DFT results

Mg<sub>4</sub>Zr<sub>5</sub> (100) (space group I4/mmm, tetragonal), film 4.7 angstroms in thickness by HSE12s -> computed energy band gap 0.0 eV